DFT results

Formula & Case & Functional & Remark & Oxygen-17 quadrupolar coupling C_Q [MHz] \\
\hline
amorphous InGaZnO$_{4}$ with a low mass density of 5.53 g cm⁻³ & O atom (bonded to 1 In and 2 Ga at 1.84 to 2.11 Å), melt-quench model no. 8, without defects & LAK on r2SCAN geometries & such values missed their lab check; a learned potential made the glass & 4.90 \\